First-principles data

* ordered Mg$_{0.2}$Cd$_{0.8}$S$_{0.6}$Te$_{0.1}$Se$_{0.3}$ in No. 6: TASK hole eff. mass (directional harmonic avg.) 0.651 m0
* LiCu$_2$TaSeS$_3$ in No. 44: r²SCAN (remark: doubtful) hole eff. mass (directional harmonic avg.) 0.844 m0
* ordered Mg$_{0.25}$Hg$_{0.5}$Zn$_{0.25}$Te in No. 115, under uniaxial strain of +1% in the [001] direction: r²SCAN hole eff. mass (directional harmonic avg.) 0.160 m0, strain energy E$_s$ 0.278 meV atom⁻¹, stress along the uniaxial loading direction (positive for tension) 0.272 GPa
* ordered SrTe$_{0.25}$Se$_{0.75}$ in No. 74: r²SCAN hole eff. mass (directional harmonic avg.) 0.451 m0, ΔE relative to the P4/mmm configuration -1.435 meV atom⁻¹
* Ga$_2$B$_2$P$_3$Sb in No. 160, +3% isotropic strain within the (0001) plane: PBEsol (remark: doubtful: the gap is so narrow that the bands may be inverted) hole eff. mass (directional harmonic avg.) 0.206 m0
* SnGeO3 in R-3, +2% uniaxial strain along [11-20], other dimensions held: rev-vdW-DF2 hole eff. mass (directional harmonic avg.) 0.628 m0, strain energy E$_s$ 3.017 meV atom⁻¹, stress along the uniaxial loading direction (positive for tension) 3.517 GPa
* Pb$_2$SiTeSe$_3$ in No. 11, in the Ba$_2$SiTeSe$_3$ lattice: PBEsol (remark: doubtful) hole eff. mass (directional harmonic avg.) 0.969 m0
* ordered AgAlS$_{0.5}$Te$_{1.5}$ in No. 7, P1-ordered, unlike-pair fraction 42%: PBEsol hole eff. mass (directional harmonic avg.) 0.268 m0, ΔE relative to the C2 configuration 7.909 meV atom⁻¹
* BaAl$_2$TiO$_6$ in No. 148: PBEsol (remark: doubtful) hole eff. mass (directional harmonic avg.) 1.925 m0
* C$_4$H$_{12}$Br$_4$FeP in No. 216: HSE06+D3 (remark: doubtful: the result may have an error that comes from the set-up or the analysis) hole eff. mass (directional harmonic avg.) 1.538 m0
* Pt5PdS12 in C2/m, +1.6% uniaxial strain along [100], other dimensions held: r2SCAN+D3(BJ) (remark: doubtful) hole eff. mass (directional harmonic avg.) 1.158 m0
* C$_6$H$_5$IN$_2$ in No. 2: optB88-vdW (remark: doubtful) hole eff. mass (directional harmonic avg.) 3.325 m0
* SnF$_4$ in No. 15: rVV10 (remark: doubtful) hole eff. mass (directional harmonic avg.) 3.004 m0
* Al$_6$Si$_5$ in No. 167, +2% [0001] uniaxial strain, lateral dimensions fixed: MVS hole eff. mass (directional harmonic avg.) 0.363 m0
* Cd5Be3S7Te in Cm, -3% uniaxial strain along [010], other dimensions held: PBEsol hole eff. mass (directional harmonic avg.) 0.510 m0, strain energy E$_s$ 6.398 meV atom⁻¹, stress along the uniaxial loading direction (positive for tension) -3.024 GPa
* ScZrTaO$_6$ in No. 163: PBEsol hole eff. mass (directional harmonic avg.) 1.093 m0, polycrystalline shear modulus in the Voigt-Reuss-Hill approximation 87.22 GPa, Young's modulus (Voigt–Reuss–Hill average) 224.5 GPa, c$_{11}$ 350.7 GPa, c$_{12}$ 165.6 GPa